DFT results

* α-cristobalite SiO2 (101) with silanol number α_OH = 4.9 nm⁻² (single silanols), surface O atom (bonded to H and Si, and to Hf of the adsorbate; donating an H bond to O; level with the adsorbate-free surface's top heavy atom) beside the adsorbed product of the step O-HfCl3* + H → O-HfCl2* + HCl (earlier: HfCl4 binds at O-H and loses Cl as HCl), coverage = 0.61/nm2: r2SCAN on r2SCAN+rVV10 geometries (remark: the product may have lower forms) ground-state q_Bader(O) -1.50 e, Bader charge on O in the core-hole state, including the charge of the hole -1.10 e
* monoclinic HfO2 [P2_1/c], Zr_Hf-Sn_Hf pair, q = -2: r²SCAN atoms-in-molecules (AIM) charge of one oxygen atom 0.7 Å from the defect's center -1.29 e, net Bader charge of one oxygen atom located 2.4 Å from the center of the defect, for the lower-valued of 2 kinds of site there -1.36 e, partial charge q from Bader analysis of one O atom 2.4 Å away from the defect center, the higher in signed value of 2 types there -1.30 e, atoms-in-molecules (AIM) charge of one oxygen atom 2.5 Å from the defect's center -1.30 e, net Bader charge of one oxygen atom located 2.9 Å from the center of the defect, for the lower-valued of 2 kinds of site there -1.36 e, partial charge q from Bader analysis of one O atom 2.9 Å away from the defect center, the higher in signed value of 2 types there -1.30 e